BFeLaN3SrTi (space group P4/nmm, no. 129) was studied in DFT (PBEsol) (remark: the magnetic order is undecided), where its magnetic moment per atom equals 0.14 μ_B/atom.
Cu2O3Zn2 (space group Pca2_1, no. 29) was studied in r2SCAN meta-GGA, where its magnetic moment per atom equals 0.00 μ_B/atom.